formula; case; method; remark; result
isolated Pb atom on substrate-free 1T-TiS2 single layer with a cross-layer S vacancy pair on nearest-neighbour top and bottom sites; TS for passing through the sheet; r²SCAN+rVV10; -; "distance from the sheet's mid-plane 0.81 Å; q_Bader(Pb) 0.45 e; minimum Pb–S separation 2.77 Å; minimum Pb–Ti separation 2.85 Å; sheet deformation energy 1.86 eV"
one F atom on free-standing monolayer 1H-WSe2 with two Se vacancies, one in each face and as close as they can be; where it lands; r²SCAN+rVV10; -; "distance from the midplane of the sheet 1.37 Å; q_Bader(F) -0.71 e; magnetic moment in the PAW sphere of F 0.00 Bohr magnetons; smallest separation between the guest fluorine and any tungsten atom of the host sheet 2.19 Å; greatest distance by which a membrane atom is displaced 0.17 Å; total m_spin 1 Bohr magnetons"
one O atom on free-standing monolayer 1H-WSe2 with two Se vacancies, one in each face and as close as they can be; where it lands; r²SCAN+rVV10; -; "distance from the midplane of the sheet 1.17 Å; q_Bader(O) -1.10 e; magnetic moment in the PAW sphere of O 0.00 Bohr magnetons; smallest separation between the guest oxygen and any tungsten atom of the host sheet 2.05 Å; greatest distance by which a membrane atom is displaced 0.07 Å; total m_spin 0.00 Bohr magnetons"
lone Se atom on free-standing monolayer h-BN with a four-atom defect hole consisting of one B site and its three neighbouring sites; as landed; r²SCAN+rVV10; bonds of the sheet break open; "distance from the midplane of the sheet 1.38 Å; q_Bader(Se) -0.80 e; magnetic moment in the PAW sphere of Se 0.00 Bohr magnetons; smallest separation between the guest selenium and any boron atom of the host sheet 1.96 Å; greatest distance by which a membrane atom is displaced 0.65 Å; total m_spin 0.00 Bohr magnetons"
one He atom on free-standing monolayer 1H-MoS2 with a hole of one ring (three Mo and three S columns); in its physisorption well; r²SCAN+rVV10; -; "distance from the midplane of the sheet 3.61 Å; in-plane radial distance r from the defect center 0.12 Å; q_Bader(He) 0.00 e; smallest separation between the guest helium and any sulfur atom of the host sheet 3.97 Å; greatest distance by which a membrane atom is displaced 0.01 Å; total m_spin 0.00 Bohr magnetons"
single Sc atom on freestanding pristine monolayer GaSe; TS for passing through the sheet; r²SCAN+rVV10; -; "distance from the sheet's mid-plane 0.11 Å; q_Bader(Sc) 1.33 e; atomic moment of scandium by Hirshfeld analysis 0.51 Bohr magnetons; N↑ − N↓ 1 Bohr magnetons; minimum Sc–Se separation 2.51 Å; minimum Sc–Ga separation 2.75 Å"
In on free-standing pristine graphene under +4% biaxial strain (tensile); TS for passing through the sheet; r²SCAN+rVV10; -; "distance from the sheet's mid-plane 1.26 Å; q_Bader(In) 1.17 e; atomic moment of indium by Hirshfeld analysis 0.29 Bohr magnetons; N↑ − N↓ 1 Bohr magnetons; minimum In–C separation 2.12 Å; sheet deformation energy 12.23 eV"
single H atom on free-standing monolayer 1H-MoS2 with two S vacancies, one per face, as close together as possible; as landed; r²SCAN+rVV10; -; "distance from the midplane of the sheet 0.94 Å; q_Bader(H) -0.46 e; magnetic moment in the PAW sphere of H 0.00 Bohr magnetons; smallest separation between the guest hydrogen and any molybdenum atom of the host sheet 1.94 Å; greatest distance by which a membrane atom is displaced 0.11 Å; total m_spin 1 Bohr magnetons"